Computed values

With HSE06 on r²SCAN geometries, we obtain for an O vacancy holding one H (charge 0; as H on metal; the missing O was bonded to 2 Ga and 1 Zn; nearest metals Zn at 1.8 Å, Ga at 1.9 Å, Ga at 1.9 Å, Zn at 3.2 Å and In at 3.3 Å) in amorphous InGaZnO$_4$ (remark: not checked against measurements; a learned potential made the glass; it may ionize in a larger cell; this form is never the stable one in HSE06) a standard deviation of the whole ESR pattern from In, Ga and H hyperfine splittings of 133.5 mT, a standard deviation of the whole ESR pattern from In, Ga and H hyperfine splittings (without the nucleus that adds most) of 24.0 mT and a participation ratio of the spin (as a share of a cell of about 170 atoms) of 0.024. With r²SCAN+rVV10, we obtain for the reaction H(g) + Br* → HBr(g) (abstraction by a radical) at a surface Si atom on Br-passivated Si(111) (lateral cell area of 1.15 nm²) (remark: a structure isn't fully relaxed; its electronic state is in doubt) a H-Br distance at the transition state (a bond that the reaction forms) of 1.49 Å, a Si-Br distance at the transition state (a bond that the reaction breaks) of 2.70 Å and a lower bound on the transition state's imaginary frequency of 193 cm-1.